With PBE0-D3(BJ)//ωB97X-D3(BJ), we obtain for the gas-phase dissociation CF3C≡CF → CF3CC + F (parent molecule: tetrafluoropropyne) (remark: not checked against measurements) a bond dissociation energy D_0 of 5.73 eV. Calculations on GaH3(NH3) → GaH3 + NH3 (gas phase) with PBE0-D3(BJ)//ωB97X-D3(BJ) (remark: not checked against measurements) yield a bond dissociation energy D_0 of 0.85 eV.